Calculated properties

| Crystal | Case | Theory | Remark | Intrinsic-atomic-orbital (IAO) charge of Si (ground state) [e] |
|---|---|---|---|---|
| SiO2 on Si(001) under 1.5% biaxial tension | Si atom (bonded to 3 O at 1.62 to 1.64 Å and 1 Si at 2.42 Å; 1.2 Å from the defect's centre; 3.2 Å into the amorphous SiO2 from the interface) at an O vacancy (charge 0; 2.6 Å into the amorphous SiO2 from the interface) in a stack | HSE06 | one small model of the interface | 1.40 |